Formula & Case & Method & Remark & Result \\
\hline
bare TiN(100) surface & reaction [C2H5S]* + Ru(tmm)(CO)3 → [C2H5S]Ru(tmm)(CO)2* + CO (Ru(tmm)(CO)3 = tricarbonyl(trimethylenemethane)ruthenium) at a full inhibitor layer of diethyl disulfide (bound by Et2S2 → 2 C2H5S*; 2.8 per nm²), less one molecule per cell,, 1.78 nm² cell, gas at 10 Pa & transition-state theory on optB88-vdW//r2SCAN+rVV10 & not checked against measurements; a higher saddle may lie on the way; from a constrained structure, not a true saddle; other bonds change too; with estimated vibrations & log10 of the reverse rate constant in s⁻¹ (250 °C) -3.1 \\
bare Cu(111) & reaction CoCp(CO)2 → C7H4CoO2* + H* (by C-H scission; CoCp(CO)2 = dicarbonyl(cyclopentadienyl)cobalt), 0.88 nm² cell, gas at 10 Pa & transition-state theory on r2SCAN+rVV10 & this method missed its lab check on sticking probabilities & log10 of the reverse rate constant in s⁻¹ (250 °C) 3.8; log10 of the reaction probability per collision (250 °C) -2.7 \\
clean Ru(0001) surface & reaction [C4H9O3Si]H* + RuO4 → [C4H9O3Si]RuO3(OH)* at a full inhibitor layer of butyltrihydroxysilane (bound by Si(nBu)(OH)3 → SiC4H11O3* + ½ H2; 5.1 per nm²), less one molecule per cell,, 1.57 nm² cell, gas at 10 Pa & transition-state theory on rev-vdW-DF2//r2SCAN+rVV10 & not checked against measurements; from a constrained structure, not a true saddle; other bonds change too; the reference layer relaxed to a lower form; the top may be a constrained point on the way into the layer; with estimated vibrations & log10 of the reverse rate constant in s⁻¹ (250 °C) -5.4 \\
Si3N4 (amorphous, 4.3 F and 4.3 NH per nm² of surface) & reaction Ru(PhEt)(Et-chd) → Ru(PhEt)* + Et-chd (Ru(PhEt)(Et-chd) = (1-ethyl-1,4-cyclohexadiene)(ethylbenzene)ruthenium), 1.16 nm² cell, gas at 10 Pa & transition-state theory on r2SCAN+rVV10 & this method missed its lab check on sticking probabilities; a higher saddle may lie on the way; a lower path may exist; an approximate top, which may be no true saddle; its edge-sharing tetrahedra may be unusually reactive; one patch of a glass that a learned potential made; the slab has a lower form & log10 of the reverse rate constant in s⁻¹ (250 °C) 1.7; log10 of the reaction probability per collision (250 °C) -16.2 \\
amorphous MoO3 with 4.1 OH/nm² (model of the native oxide on Mo) & reaction Ru(EtCp)2 → C14H17Ru* + H* (by C-H scission; Ru(EtCp)2 = bis(ethylcyclopentadienyl)ruthenium) at a full inhibitor layer of ethanol (bound by EtOH + OH* → C2H5O* + H2O; 3.4 per nm²), less one molecule per cell,, 1.46 nm² cell, gas at 10 Pa & transition-state theory on r2SCAN+rVV10 & not checked against measurements; from a constrained structure, not a true saddle; its electronic state is in doubt; one patch of a glass that a learned potential made; with estimated vibrations & log10 of the reverse rate constant in s⁻¹ (250 °C) -0.8 \\
(0001) surface of wurtzite CoO bearing 5.7 bridging OH groups per square nanometre, representing cobalt native oxide & reaction C4H9S* + H2O → BuSH + OH* at a full inhibitor layer of butanethiol (bound by BuSH + OH* → C4H9S* + H2O; 5.7 per nm²), 1.40 nm² cell, gas at 10 Pa & transition-state theory on HSE06-D3(BJ)//r2SCAN+rVV10 & r2SCAN+rVV10 missed its lab check on layers' densities and losses; may be too slow, as its settled product isn't used & log10 of the reverse rate constant in s⁻¹ (250 °C) 12.1; Arrhenius activation energy of desorption of the gaseous product (250 °C) 1.37 eV; log10 of the rate constant of desorption of the gaseous product in s⁻¹ (250 °C) 5.6; log10 of the reaction probability per collision (250 °C) -12.4 \\
clean Mo(110) surface & reaction MoO2Cl2 → MoO2Cl* + Cl* at a full inhibitor layer of CF3C2H4SH (bound by CF3C2H4SH → C3H4SF3* + ½ H2; 5.9 per nm²), 1.54 nm² cell, gas at 10 Pa & transition-state theory on optB88-vdW//r2SCAN+rVV10 & not checked against measurements; from a constrained structure, not a true saddle; the inhibitors move aside, over an unknown barrier; the rate leaves out the wait in a deeper state, so may be far too fast; the top may be a constrained point on the way into the layer; with estimated vibrations & log10 of the reverse rate constant in s⁻¹ (400 °C) -22.7; log10 of the reaction probability per collision (400 °C) -27.7 \\
bare NiSi(010), in the setting Pnma, whose b is the shortest axis & reaction RuCp2 → C10H9Ru* + H* (by C-H scission; RuCp2 = bis(cyclopentadienyl)ruthenium), 1.13 nm² cell, gas at 10 Pa & transition-state theory on rev-vdW-DF2//r2SCAN+rVV10 & this method missed its lab check on sticking probabilities; a higher saddle may lie on the way; crowded by its periodic images; the slab has a lower form; with estimated vibrations & log10 of the reverse rate constant in s⁻¹ (250 °C) 4.9; log10 of the reaction probability per collision (250 °C) -0.1 \\
bare (001) face of TiSi2 in the C54 structure (Strukturbericht notation) & reaction Hf(NMe2)4 → C8H23HfN4* + H* (by C-H scission; Hf(NMe2)4 = tetrakis(dimethylamido)hafnium) at a full inhibitor layer of butanal (bound by butanal → C4H7O* + H*; 3.8 per nm²), less one molecule per cell,, 1.57 nm² cell, gas at 10 Pa & transition-state theory on optB88-vdW//r2SCAN+rVV10 & not checked against measurements; a product has no bond to the surface, and might desorb; the inhibitors move aside, over an unknown barrier; the slab has a lower form; with estimated vibrations & log10 of the reverse rate constant in s⁻¹ (250 °C) 12.4 \\
amorphous HfO2 with 6.7 OH per nm² & reaction Hf(NEtMe)4 → HfC12H32N4(H)* (in which the surface's O-H bond parts, with what it took from the surface in brackets; Hf(NEtMe)4 = tetrakis(ethylmethylamido)hafnium) at a full inhibitor layer of butylphosphonic acid (bound by BuPO3H2 + OH* → PC4H10O3* + H2O; 3.3 per nm²), less one molecule per cell,, 1.19 nm² cell, gas at 10 Pa & transition-state theory on r2SCAN+rVV10 & not checked against measurements; from a constrained structure, not a true saddle; one patch of a glass that a learned potential made; with estimated vibrations & log10 of the reverse rate constant in s⁻¹ (250 °C) 6.8 \\
distorted bare cubic TaN(100) surface & reaction MoO2Cl2 → MoOCl2* + O* at a full inhibitor layer of pyridine (bound by pyridine → C5H4N* + ½ H2; 5.2 per nm²), 1.54 nm² cell, gas at 10 Pa & transition-state theory on rev-vdW-DF2//r2SCAN+rVV10 & not checked against measurements; the ideal slab's distortion is peculiar to this cell; the reference layer relaxed to a lower form; with estimated vibrations & log10 of the reverse rate constant in s⁻¹ (400 °C) 1.9 \\
clean W(110) surface & reaction [C4H9S]* + WF6 → F* + [C4H9S]WF5* at a full inhibitor layer of butanethiol (bound by BuSH → C4H9S* + ½ H2; 6.1 per nm²), 1.48 nm² cell, gas at 10 Pa & transition-state theory on r2SCAN+rVV10 & not checked against measurements; a higher saddle may lie on the way; an inhibitor lifts off the surface, over an unknown barrier; from a constrained structure, not a true saddle; includes a rearrangement of the surface; the top may be a constrained point on the way into the layer; with estimated vibrations & log10 of the reverse rate constant in s⁻¹ (400 °C) 6.5 \\